Simulation summary

Crystal  Space group  System  Functional  Remark  Result
In$_{2}$O$_{3}$  Ia-3, #206  bixbyite structure, shear on (011) along [100], other stress components relaxed  RPBE  -  true (Cauchy) shear stress when sheared by 1.4% 0.74 GPa; true (Cauchy) shear stress when sheared by 3.5% 1.83 GPa; true (Cauchy) shear stress when sheared by 7% 3.62 GPa; true (Cauchy) shear stress when sheared by 10.5% 5.31 GPa; true (Cauchy) shear stress when sheared by 14% 6.84 GPa; true (Cauchy) shear stress when sheared by 17.5% 8.07 GPa
InP  F-43m, #216  periodically ordered alloy containing 1 Sn_In per 8 In lattice sites, cell formula In$_{7}$SnP$_{8}$, SG F-43m, charge 0, shear plane (111), shear direction [11-2], other σ$_{ij}$ = 0  RPBE  -  true (Cauchy) shear stress when sheared by 1.4% 0.26 GPa; true (Cauchy) shear stress when sheared by 3.5% 0.64 GPa; true (Cauchy) shear stress when sheared by 7% 1.18 GPa; true (Cauchy) shear stress when sheared by 10.5% 1.65 GPa; true (Cauchy) shear stress when sheared by 14% 2.02 GPa; true (Cauchy) shear stress when sheared by 17.5% 2.33 GPa
TiB$_{2}$  P6/mmm, #191  structure type AlB$_{2}$, shear plane (10-10), shear direction [-12-10], other σ$_{ij}$ = 0  RPBE  -  true (Cauchy) shear stress when sheared by 21% 51.7 GPa; true (Cauchy) shear stress when sheared by 24.5% 57.0 GPa; true (Cauchy) shear stress when sheared by 28% 60.3 GPa; true (Cauchy) shear stress when sheared by 31.5% 58.5 GPa; true (Cauchy) shear stress when sheared by 32.4% 55.8 GPa; true (Cauchy) shear stress when sheared by 33.2% 50.7 GPa
MgAl2O4  Fd-3m  spinel structure, in shear on (111) along [-1-12], other stresses relaxed  PBEsol  -  true (Cauchy) shear stress when sheared by 1.4% 1.02 GPa; true (Cauchy) shear stress when sheared by 3.5% 2.64 GPa; true (Cauchy) shear stress when sheared by 7% 5.52 GPa; true (Cauchy) shear stress when sheared by 10.5% 8.53 GPa; true (Cauchy) shear stress when sheared by 14% 11.5 GPa; true (Cauchy) shear stress when sheared by 17.5% 14.3 GPa
RuSi  Pm-3m, #221  under (110)[1-10] shear, all other stress components relaxed  RPBE  past the first instability in r2SCAN  true (Cauchy) shear stress when sheared by 12.2% 18.0 GPa; true (Cauchy) shear stress when sheared by 14% 18.7 GPa; true (Cauchy) shear stress when sheared by 15.1% 18.7 GPa; true (Cauchy) shear stress when sheared by 17.5% 18.2 GPa
MoS2  P63/mmc  2H polytype, in shear on (10-10) along [-12-10], other stresses relaxed  rev-vdW-DF2  past the first instability in r2SCAN+rVV10  true (Cauchy) shear stress when sheared by 17.5% 10.3 GPa; true (Cauchy) shear stress when sheared by 19.2% 10.4 GPa; true (Cauchy) shear stress when sheared by 21% 10.4 GPa; true (Cauchy) shear stress when sheared by 22.8% 10.3 GPa; true (Cauchy) shear stress when sheared by 24.5% 9.96 GPa
NbSi$_{2}$  P6$_{2}$22, #180  C40-type, sheared along [0001] on the (11-20) plane, remaining stresses relaxed to zero  PBEsol  -  true (Cauchy) shear stress when sheared by 19.9% 22.2 GPa
ZrO$_{2}$  P2$_{1}$/c, #14  baddeleyite-type, a < b < c setting, β = 99°, relaxed (pure) shear on the (110)[00-1] slip system  RPBE  -  true (Cauchy) shear stress when sheared by 1.4% 0.87 GPa; true (Cauchy) shear stress when sheared by 3.5% 2.11 GPa; true (Cauchy) shear stress when sheared by 5.2% 2.98 GPa; true (Cauchy) shear stress when sheared by 6.1% 3.31 GPa; true (Cauchy) shear stress when sheared by 7% 3.51 GPa; true (Cauchy) shear stress when sheared by 7.9% 3.39 GPa
ZrAl$_{3}$  I4/mmm, #139  D0₂₃, shear on the (001) plane in the [110] direction, remaining stress components relaxed to zero  RPBE  -  true (Cauchy) shear stress when sheared by 1.4% 1.12 GPa; true (Cauchy) shear stress when sheared by 3.5% 2.78 GPa; true (Cauchy) shear stress when sheared by 7% 5.42 GPa; true (Cauchy) shear stress when sheared by 10.5% 7.74 GPa; true (Cauchy) shear stress when sheared by 14% 9.70 GPa; true (Cauchy) shear stress when sheared by 17.5% 11.1 GPa
IrAl$_{3}$  P6$_{3}$/mmc, #194  structure type Na$_{3}$As, shear plane (01-10), shear direction [2-1-10], other σ$_{ij}$ = 0  PBEsol  -  true (Cauchy) shear stress when sheared by 1.4% 0.37 GPa; true (Cauchy) shear stress when sheared by 3.5% 1.08 GPa; true (Cauchy) shear stress when sheared by 7% 2.61 GPa; true (Cauchy) shear stress when sheared by 10.5% 3.90 GPa; true (Cauchy) shear stress when sheared by 14% 5.71 GPa; true (Cauchy) shear stress when sheared by 17.5% 7.59 GPa
Pd2Al3  P-3m1  D513 structure, in shear on (10-11) along [-12-10], other stresses relaxed  r2SCAN  the indices depend on the axes' setting, which may be turned 180° about c from the usual one  true (Cauchy) shear stress when sheared by 21% 13.2 GPa
PtCoO2  R-3m  delafossite structure, in shear on (0001) along [01-10], other stresses relaxed  r2SCAN  -  true (Cauchy) shear stress when sheared by 38.5% 33.0 GPa; true (Cauchy) shear stress when sheared by 42% 20.7 GPa
CdS  F-43m, #216  under (111)[1-10] shear, all other stress components relaxed  PBEsol  -  true (Cauchy) shear stress when sheared by 1.4% 0.17 GPa; true (Cauchy) shear stress when sheared by 3.5% 0.43 GPa; true (Cauchy) shear stress when sheared by 7% 0.84 GPa; true (Cauchy) shear stress when sheared by 10.5% 1.21 GPa; true (Cauchy) shear stress when sheared by 14% 1.54 GPa; true (Cauchy) shear stress when sheared by 17.5% 1.82 GPa
GaSb  F-43m, #216  under (111)[1-10] shear, all other stress components relaxed  r2SCAN  -  true (Cauchy) shear stress when sheared by 21% 4.52 GPa; true (Cauchy) shear stress when sheared by 24.5% 4.71 GPa; true (Cauchy) shear stress when sheared by 28% 4.77 GPa; true (Cauchy) shear stress when sheared by 31.5% 4.69 GPa; true (Cauchy) shear stress when sheared by 35% 4.49 GPa
TiO$_{2}$  I4$_{1}$/amd, #141  anatase structure, shear on the (001) plane along [010], all other stress components relaxed  PBEsol  past the first instability in r2SCAN  true (Cauchy) shear stress when sheared by 21% 6.03 GPa; true (Cauchy) shear stress when sheared by 24.5% 6.62 GPa; true (Cauchy) shear stress when sheared by 25.5% 6.68 GPa; true (Cauchy) shear stress when sheared by 28% 6.44 GPa
Mo$_{3}$Si  Pm-3n, #223  structure type Cr$_{3}$Si, shear plane (011), shear direction [100], other σ$_{ij}$ = 0  RPBE  past the first instability in r2SCAN  true (Cauchy) shear stress when sheared by 28% 21.1 GPa; true (Cauchy) shear stress when sheared by 31.5% 20.9 GPa; true (Cauchy) shear stress when sheared by 35% 20.0 GPa
Ge  Fd-3m  ordered alloy with B on 1 of 16 Ge sites, neutral Ge15B cell of symmetry F-43m, in shear on (111) along [11-2], other stresses relaxed  PBEsol  -  true (Cauchy) shear stress when sheared by 21% 5.27 GPa; true (Cauchy) shear stress when sheared by 24.5% 5.19 GPa; true (Cauchy) shear stress when sheared by 28% 5.09 GPa
ZrC  Fm-3m  in shear on (110) along [1-10], other stresses relaxed  RPBE  -  true (Cauchy) shear stress when sheared by 1.4% 2.33 GPa; true (Cauchy) shear stress when sheared by 3.5% 5.78 GPa; true (Cauchy) shear stress when sheared by 7% 11.3 GPa; true (Cauchy) shear stress when sheared by 10.5% 16.1 GPa
NiSi$_{2}$  Fm-3m, #225  fluorite structure, (001)[110] shear, other stress components relaxed  RPBE  past the peak, where the crystal may have given way; past the first instability in r2SCAN  true (Cauchy) shear stress when sheared by 36.8% 10.8 GPa
InAs  F-43m, #216  under (111)[11-2] shear, all other stress components relaxed  r2SCAN  -  true (Cauchy) shear stress when sheared by 42% 3.72 GPa
VSi$_{2}$  P6$_{2}$22, #180  C40-type, sheared along [01-10] on the (0001) plane, remaining stresses relaxed to zero  RPBE  -  true (Cauchy) shear stress when sheared by 21% 21.6 GPa; true (Cauchy) shear stress when sheared by 22.8% 20.9 GPa; true (Cauchy) shear stress when sheared by 24.5% 17.8 GPa
CoFe  Pm-3m, #221  under (110)[001] shear, all other stress components relaxed  RPBE  -  true (Cauchy) shear stress when sheared by 1.4% 1.75 GPa; true (Cauchy) shear stress when sheared by 3.5% 4.32 GPa; true (Cauchy) shear stress when sheared by 7% 8.27 GPa; true (Cauchy) shear stress when sheared by 10.5% 11.6 GPa; true (Cauchy) shear stress when sheared by 14% 14.1 GPa; true (Cauchy) shear stress when sheared by 17.5% 15.9 GPa
Co  P6$_{3}$/mmc, #194  under (11-22)[11-2-3] shear, all other stress components relaxed  RPBE  -  true (Cauchy) shear stress when sheared by 14% 5.96 GPa
FeAl  Pm-3m  in shear on (112) along [-1-11], other stresses relaxed  PBEsol  past the first instability in r2SCAN  true (Cauchy) shear stress when sheared by 10.5% 8.02 GPa; true (Cauchy) shear stress when sheared by 14% 10.0 GPa; true (Cauchy) shear stress when sheared by 17.5% 11.7 GPa; true (Cauchy) shear stress when sheared by 21% 12.7 GPa; true (Cauchy) shear stress when sheared by 22.8% 12.3 GPa; true (Cauchy) shear stress when sheared by 24.5% 11.5 GPa